Within HSE06+D3(BJ), a two-dimensional structure of monoclinic HfTaSnSe6 (Cm) (1-layer-thick film) is found to have a calculated Eg of 0.00 eV.

The (100) surface plane of tetragonal VO (P4/nmm) (t_film = 9.8 Å) was studied in DFT (r2SCAN), where its calculated Eg equals 0.00 eV.

Within DFT-LDA, the (100) surface plane of tetragonal PtCu3 (I4/mmm) (t_film = 5.6 Å) is found to have a calculated Eg of 0.00 eV. Measurements on bulk PtCu3 (disordered fcc (A1), Fm-3m) find a band gap of 0 eV (metallic, no gap).

Within mTASK, trigonal Na3InCl6 (P-31c) is found to have a calculated Eg of 5.95 eV.

tetragonal ScTi3P2 (I4mm) was studied in MS-PBEl, where its calculated Eg equals 0.00 eV.

Within TPSS, pyrochlore Pb2Ta2O7 (Fd-3m) is found to have a calculated Eg of 1.70 eV.

Nb4NiPt3Si8 (I-42m) was studied in DFT (PBEsol), where its calculated Eg equals 0.00 eV.

TaRu3 (Pm-3m) was studied in DFT (PBEsol), where its calculated Eg equals 0.00 eV.